At the LAK level, In$_2$BiSb (P-4m2, no. 115) (remark: doubtful: it includes the strain energy of another functional's geometry) shows an energy of mixing from InSb and InBi in the F-43m structure of 7.025 meV/atom. At the PBEsol+D3(BJ) level, In4BiSb3 (P-43m) (remark: doubtful: it includes the strain energy of another functional's geometry) shows an energy of mixing from InSb and InBi in the F-43m structure of 3.483 meV/atom.